Computed values

Crystal, Space group, Case, Theory, Remark, Axial hyperfine parameter b for ¹⁸³W (with A∥ = a + 2b) [MHz]
monoclinic HfO2, P21/c, "Mg on Hf's site next to W on Hf's site, charge -2, spin 1, about C1 symmetry, nucleus: W with 7 O at 1.96 to 2.22 Å, part of the defect and with the most spin", r2SCAN on HSE06 geometries, "transition-metal guests' couplings missed their lab check; the orbital term is left out, and may be large; the isotropic part lacks core polarization; in a test radical the isotropic part was over 25% off the all-electron value", 9.06
α-Al₂O₃, -, "W interstitial defect, charge +2, spin 1, about S6 symmetry, nucleus: W with 6 O at 2.08 Å and 2 Al at 2.31 Å, part of the defect and with the most spin", r2SCAN on HSE06 geometries, "transition-metal guests' couplings missed their lab check; the orbital term is left out, and may be large; the isotropic part lacks core polarization; in a test radical the isotropic part was over 25% off the all-electron value", -8.89